Compound & Space group & Method & Remark & Formation energy [eV per atom] \\
\hline
cubic ScAuZn2 & Fm-3m & optB88-vdW & doubtful: it includes the strain energy of another functional's geometry & -0.49 \\
rhombohedral CuGePS & R3m & SevenNet-0 (machine-learned potential) & - & -0.21 \\
PbHfO3 & C2/m & GGA-PBEsol & - & -2.54 \\
tetragonal BaHfN2 & I-42d & optB86b-vdW & - & -1.49 \\
monoclinic GaAl3PAs3 & Pm & HSE & doubtful: it includes the strain energy of another functional's geometry & -0.61 \\
orthorhombic Sc2Ni3Rh3B4 & Cmmm & PET-OMat-S (machine-learned potential) & - & -0.55 \\
rhombohedral Ga7P2Bi2Sb3 & R3m & SevenNet-l3i5 (machine-learned potential) & - & -0.11 \\
Au4BP & P4/mmm & SevenNet-l3i5 (machine-learned potential) & - & 0.43 \\
Mg3Cd5C4 & P-43m & r²SCAN & - & 0.67 \\
Ru2CuAl & P4mm & MS-B86bl & - & -0.19 \\
tetragonal Ti2WNi & P4/mmm & r2SCAN+rVV10 & - & -0.19 \\
orthorhombic MgTiN2 & Pmmn & LDA & - & -1.58 \\
IrAgCu6 & P4/mmm & MS-B86bl & doubtful: it includes the strain energy of another functional's geometry & 0.10 \\
monoclinic Ag4Ge2S4TeSe & Cm & PET-OMat-S (machine-learned potential) & - & -0.20 \\
trigonal Cd3Zn3S2Se4 & P3m1 & MS-B86bl & - & -0.57 \\
tetragonal IrIn2 & I4/mcm & GGA-PBEsol & - & -0.15 \\
monoclinic VBiO4 & C2/c & MS2 & doubtful: it includes the strain energy of another functional's geometry & -2.03 \\
orthorhombic La2Pd3 & Immm & BEEF-vdW & - & -0.79 \\
tetragonal TiNbCo6 & P4/mmm & r²SCAN & doubtful & -0.07 \\
cubic CrFeCoPb & F-43m & r2SCAN+rVV10 & - & 0.59 \\
C11b Ti2Pd & - & LDA & - & -0.47 \\
orthorhombic GaAl2BP4 & Amm2 & r2SCAN+D4 & doubtful: it includes the strain energy of another functional's geometry & -0.43 \\
monoclinic In3GaS4Te2 & Cm & GGA-PBEsol & - & -0.42 \\
rhombohedral EuAg4Sb2 & R-3m & GGA-PBEsol & - & -0.34 \\
orthorhombic RbPbBr3 & Pnma & optB86b-vdW & doubtful: it includes the strain energy of another functional's geometry & -1.56 \\
HfCuGa & Immm & GGA-PBEsol & - & -0.38 \\
tetragonal ZrRuZn2 & P4/mmm & OFR2 & doubtful: it includes the strain energy of another functional's geometry & -0.25 \\
Y5ScSe3S3 & Cm & r²SCAN & - & -2.13 \\
tetragonal CsK4CuO2S & P4/mmm & MS-B86bl & - & -0.98 \\
tetragonal Mg3GeSe4 & I-42m & SevenNet-0 (machine-learned potential) & - & -0.93 \\
tetragonal LaAg4 & I4/mmm & HSE & - & -0.19 \\
tetragonal HgZnSn2As4 & I-4 & PET-OMAD-S (machine-learned potential) & - & -0.07 \\